{"formula": "RbZnAs", "sg": "P-6m2", "xc": "DFT-PBEsol", "elastic stiffness coefficient c33 [GPa]": 48.41, "elastic stiffness coefficient c44 [GPa]": 13.70, "Poisson's ratio (Hill)": 0.226, "longitudinal sound velocity vl (polycrystalline) [km s⁻¹]": 3.795, "aggregate shear-wave velocity VS [km s⁻¹]": 2.258, "Debye temperature ΘD from the average sound velocity [K]": 246.1}